Computed values

* Li–Sr pair (neutral atoms, isolated), lowest electronic state found, positive when Sr carries the partial positive charge: scalar-relativistic r2SCAN dipole moment (0.35 Å apart) -0.15 D, dipole moment (0.4 Å apart) -0.35 D, dipole moment (0.45 Å apart) -0.27 D, dipole moment (0.5 Å apart) -0.03 D, dipole moment (0.6 Å apart) 0.59 D, dipole moment (0.7 Å apart) 1.21 D
* gas-phase reaction CH3CH(OH)CH2NCH2 → CH3C(CH2)OH + CH2NH: rev-vdW-DF2//PBE0-D3(BJ) (remark: not checked against measurements) reaction enthalpy at 298 K 61.9 kJ/mol
* acetylacetone (enol) adsorbed on β-Si3N4(0001) with 6.0 NH2 and 6.0 NH per nm², coverage 0.67 per nm², reacted: split into C5H7O2 (unbound) and H (on N), 1 O-H bond opened: ωB97M-V//r2SCAN+rVV10 (remark: not checked against measurements; other products may be lower) reactive adsorption energy from the gas (negative if exothermic) -0.54 eV
* gaseous SiI4, name: silicon tetraiodide: PBE0-D3(BJ)//ωB97X-D3(BJ) (remark: not checked against measurements) adiabatic ionization energy (the cation is rearranged) 8.97 eV, vertical electron affinity 1.04 eV, adiabatic electron affinity 1.86 eV, anion vertical detachment energy 2.74 eV